LAK on r2SCAN geometries gives cubic BN (F-43m) with S/(S+N) = 6.25% (5.3×10²¹ cm⁻³) (periodic dopants in charge state q = 0, undoped lattice parameters from r2SCAN, w/o SOC) (remark: the same calculation in HSE06 missed its lab check) a m*e,opt of the undoped host in the RBA at matched carrier density of 0.487 m_e and an unscreened Drude plasma frequency of the pure host with equivalent rigid-band electron doping of 3.88 eV.
TASK on r2SCAN+rVV10 geometries gives 2H-WSe2 (P63/mmc) with 6.25% of the Se atoms replaced by Sb (2.0×10²¹ cm⁻³) (bulk layered structure, periodically repeated neutral impurities, r2SCAN+rVV10 lattice of the pure host, spin-orbit coupling not included) (remark: the same calculation in HSE06 missed its lab check) a Drude effective mass for an equal density of holes in the rigid bands of the undoped host of 0.867 m_e and an unscreened Drude plasma frequency of the pure host with equivalent rigid-band hole doping of 1.79 eV.
TASK on r2SCAN geometries predicts that GaP (F-43m) with S on 6.25% of the P sites (1.5×10²¹ cm⁻³) (periodic array of neutral dopants, at the undoped r2SCAN lattice, no spin-orbit coupling) (remark: the same calculation in HSE06 missed its lab check; the sampled k-points may miss some valleys) has an optical effective mass of the undoped host with the same number of electrons added in a jellium background of 0.395 m_e and a bare plasma frequency ωp of the dopant-free host with equally many electrons in jellium of 2.32 eV.
HSE06 on r2SCAN geometries gives SiGe (F-43m) with Be on 3.12% of the Si sites (7.3×10²⁰ cm⁻³) (ordered alloy, periodic array of neutral dopants, at the undoped r2SCAN lattice, no spin-orbit coupling) (remark: this method missed its lab check) a Drude effective mass for an equal density of holes in the rigid bands of the undoped host of 0.349 m_e and an unscreened Drude plasma frequency of the pure host with equivalent rigid-band hole doping of 2.41 eV.
TASK on r2SCAN geometries predicts that heavily Bi-doped Si3Ge (P-4m2) with 3.12% substitution on the Ge sublattice (3.8×10²⁰ cm⁻³) (ordered alloy, periodic dopants in charge state q = 0, undoped lattice parameters from r2SCAN, w/o SOC) (remark: the same calculation in HSE06 missed its lab check; the sampled k-points may miss some valleys) has an optical effective mass of the undoped host with the same number of electrons added in a jellium background of 0.431 m_e and a bare plasma frequency ωp of the dopant-free host with equally many electrons in jellium of 1.10 eV.
r²SCAN predicts that heavily Zn-doped InAlP2 (P-4m2) with 3.12% substitution on the Al sublattice (3.4×10²⁰ cm⁻³) (ordered alloy, periodic dopants in charge state q = 0, undoped lattice parameters from r2SCAN, w/o SOC) (remark: the same calculation in HSE06 missed its lab check) has a Drude effective mass for an equal density of holes in the rigid bands of the undoped host of 0.589 m_e and an unscreened Drude plasma frequency of the pure host with equivalent rigid-band hole doping of 0.893 eV.
LAK on r2SCAN geometries predicts that Si3Ge (P-4m2) with Bi on 1.04% of the Si sites (3.8×10²⁰ cm⁻³) (ordered alloy, periodic array of neutral dopants, site beside 2 Si and 2 Ge, at the undoped r2SCAN lattice, site symmetry mm2, no spin-orbit coupling) (remark: the same calculation in HSE06 missed its lab check; another form is close in energy, and other methods may prefer it; the sampled k-points may miss some valleys) has an optical effective mass of the undoped host with the same number of electrons added in a jellium background of 0.440 m_e and a bare plasma frequency ωp of the dopant-free host with equally many electrons in jellium of 1.09 eV.
r²SCAN gives P-4m2 InAlP2 doped with 6.8×10^20 cm^-3 S on P sites (3.12% substitution) (ordered alloy, periodic dopants in charge state q = 0, undoped lattice parameters from r2SCAN, w/o SOC) (remark: the same calculation in HSE06 missed its lab check; the sampled k-points may miss some valleys) an optical effective mass of the undoped host with the same number of electrons added in a jellium background of 0.427 m_e and a bare plasma frequency ωp of the dopant-free host with equally many electrons in jellium of 1.48 eV.
TASK on r2SCAN geometries predicts that AlP (F-43m) with 6.25% of the P atoms replaced by C (1.5×10²¹ cm⁻³) (periodic dopants in charge state q = 0, undoped lattice parameters from r2SCAN, w/o SOC) (remark: the same calculation in HSE06 missed its lab check) has a Drude effective mass for an equal density of holes in the rigid bands of the undoped host of 0.653 m_e and an unscreened Drude plasma frequency of the pure host with equivalent rigid-band hole doping of 1.79 eV.
HSE06 on r2SCAN geometries predicts that diamond:Sb (Fd-3m host, 3.12% Sb occupancy of the C sites, 5.5×10²¹ dopants per cm³) (periodic dopants in charge state q = 0, undoped lattice parameters from r2SCAN, w/o SOC) (remark: this method missed its lab check) has a m*e,opt of the undoped host in the RBA at matched carrier density of 0.467 m_e and an unscreened Drude plasma frequency of the pure host with equivalent rigid-band electron doping of 4.05 eV.
HSE06 on r2SCAN geometries predicts that BP (F-43m) with 3.12% of the P atoms replaced by Ge (1.3×10²¹ cm⁻³) (periodic dopants in charge state q = 0, undoped lattice parameters from r2SCAN, w/o SOC) (remark: this method missed its lab check) has a Drude effective mass for an equal density of holes in the rigid bands of the undoped host of 0.414 m_e and an unscreened Drude plasma frequency of the pure host with equivalent rigid-band hole doping of 2.11 eV.
TASK on r2SCAN+rVV10 geometries gives antimony-doped 2H-MoSe2 (P63/mmc) at a doping level of 6.7×10²⁰ atoms/cm³ (2.08% Se-site substitution) (bulk layered structure, periodically repeated neutral impurities, r2SCAN+rVV10 lattice of the pure host, spin-orbit coupling not included) (remark: the same calculation in HSE06 missed its lab check; the sampled k-points may miss some valleys) a m*_opt (undoped host + jellium, same hole concentration) of 0.951 m_e and an unscreened ħω_p (undoped host, same hole concentration in jellium) of 0.988 eV.
r²SCAN gives AlAs (F-43m) with 6.25% of the Al atoms replaced by Zn (1.4×10²¹ cm⁻³) (periodic dopants in charge state q = 0, undoped lattice parameters from r2SCAN, w/o SOC) (remark: the same calculation in HSE06 missed its lab check) a Drude effective mass for an equal density of holes in the rigid bands of the undoped host of 0.578 m_e and an unscreened Drude plasma frequency of the pure host with equivalent rigid-band hole doping of 1.80 eV.
TASK on r2SCAN geometries gives Be-doped InAlP2 (P-4m2, 1.4×10²¹ cm⁻³, 12.5% of In sites substituted) (ordered alloy, periodic dopants in charge state q = 0, undoped lattice parameters from r2SCAN, w/o SOC) (remark: the same calculation in HSE06 missed its lab check) a m*_opt (undoped host + jellium, same hole concentration) of 0.684 m_e and an unscreened ħω_p (undoped host, same hole concentration in jellium) of 1.66 eV.
LAK on r2SCAN geometries predicts that Si (Fd-3m) with In on 0.781% of the Si sites (3.9×10²⁰ cm⁻³) (periodic array of neutral dopants, at the undoped r2SCAN lattice, no spin-orbit coupling) (remark: the same calculation in HSE06 missed its lab check) has a Drude effective mass for an equal density of holes in the rigid bands of the undoped host of 0.360 m_e and an unscreened Drude plasma frequency of the pure host with equivalent rigid-band hole doping of 1.22 eV.
TASK on r2SCAN+rVV10 geometries predicts that 2H-MoSe2 (P63/mmc) with 6.25% of the Se atoms replaced by Sb (2.0×10²¹ cm⁻³) (bulk layered structure, periodically repeated neutral impurities, r2SCAN+rVV10 lattice of the pure host, spin-orbit coupling not included) (remark: the same calculation in HSE06 missed its lab check; the sampled k-points may miss some valleys) has a m*_opt (undoped host + jellium, same hole concentration) of 1.03 m_e and an unscreened ħω_p (undoped host, same hole concentration in jellium) of 1.64 eV.